- interstitial Sb atom in porous organosilicate glass (SiCOH) with two methyls per three Si atoms, charge state +1, E_F at midgap, averaged over the lowest-energy site of each cell: DD-PBE0 on r2SCAN geometries (remark: not checked against measurements; the glass is a bond-switching model) formation energy with μ_Sb set to the energy of an isolated Sb atom -0.19 eV
- gaseous GeBr2I2, name: dibromodiiodogermane: B2GP-PLYP-D3(BJ)//ωB97X-D3(BJ) (remark: not checked against measurements; probably a little low, as the bonds to iodine come out too short) EA (vertical) 1.52 eV, anion VDE 3.15 eV
- In2O3 in the amorphous phase, In atom (neighbours O at 2.21, 2.23, 2.26, 2.27 and 2.32 Å; H at 1.86 Å; nearest metal In at 3.32 Å; 1.86 Å from the defect) at an O vacancy holding one H (charge +1; as H on metal; the missing O was bonded to 3 In; nearest metals In at 2.3 Å, In at 2.7 Å, In at 2.8 Å, In at 2.8 Å and In at 3.6 Å): r2SCAN ΔSCF (remark: not checked against measurements; a learned potential made the glass; without the cell's charged background, about 0.2 eV higher per unit of positive charge) ΔBE(In 3d) relative to the In mean in the defect-free film 0.13 eV
- quartz-type GeO2, B substitutional on Ge (BGe): DD-RSH-CAM (remark: the carriers may be the host's own; a charge may not be stable; the host's gap may be too wide; this method missed its lab check) (+/0) thermodynamic transition level above the valence band edge 1.97 eV, (+/0) thermodynamic transition level below the conduction band edge 6.69 eV
- Ta3AlC2 MAX phase, single-crystalline, (10-10) top surface, in-plane current with I ⟂ [-12-10], specularity parameter p = 0 at all surfaces: r2SCAN + a Boltzmann size-effect model (remark: not checked against measurements; its bulk resistivity comes from a calculation that missed its lab check) electrical resistivity as a 5 nm thin film at 295 K 115 micro-ohm cm, electrical resistivity as a 10 nm thin film at 295 K 78.7 micro-ohm cm, electrical resistivity as a 20 nm thin film at 295 K 57.8 micro-ohm cm
- gas-phase DEA reaction TiH2Cl + e⁻ → TiHCl + H⁻: ωB97M-V//ωB97X-D3(BJ) (remark: not checked against measurements) thermodynamic energy threshold E_thr at 0 K 1.73 eV
- W in Im-3m, Si on W's site next to a vacancy of W, in the lowest form on its migration path: PBEsol (remark: this method missed its lab check) lowest eigenvalue of the elastic dipole tensor (positive for lattice expansion) -17.9 eV, P_2, elastic dipole tensor eigenvalue with P_1 ≤ P_2 ≤ P_3 (positive for expansion) -16.1 eV, maximum eigenvalue of the elastic dipole tensor P_ij (positive = expansive) -16.1 eV
- alpha-quartz SiO2 in P3221, #154, Li–C defect pair (Li_i–C_Si), charge +1, C2 symmetry, local vibrational mode: the 2nd highest of 3, in a phonon gap: r2SCAN (remark: its lab check passed, but had no case like this) harm. freq. 948 cm^-1, harmonic vibrational wavenumber after ¹²C → ¹³C isotopic substitution of the defect's C 940 cm^-1